crystal & symmetry & case & theory & strain-induced change in total energy [meV per atom] & mean in-plane stress σ∥ (positive = tensile) [GPa] \\
\hline
Zr4Hf3C2N5 & I4mm & +1.6% biaxial strain in the (001) plane, other dimensions held & PET-MAD-S 1.6 (machine-learned potential) & 10.31 & 8.144 \\